non-crystalline Ga-Zn oxide of metal composition Ga:Zn = 1:2, Zn atom (with a share of the trapped electrons; neighbours O at 1.99, 1.99 and 2.02 Å; nearest metal Zn at 2.43 Å; 1.76 Å from the defect) at an O vacancy holding one H (charge -1; as H on metal; the missing O was bonded to 4 Zn; nearest metals Zn at 1.8 Å, Zn at 1.8 Å, Zn at 2.0 Å, Zn at 2.2 Å and Ga at 3.1 Å) / HSE06 ΔSCF on r²SCAN geometries (remark: not checked against measurements; a learned potential made the glass; it may ionize in a larger cell; metals trap two of the electrons, and in HSE06 such forms are almost never as stable as charge +1; without the cell's charged background, about 0.2 eV higher per unit of positive charge) / core-level Zn 2p binding-energy shift (relative to its element's mean in the defect-free film) -0.67 eV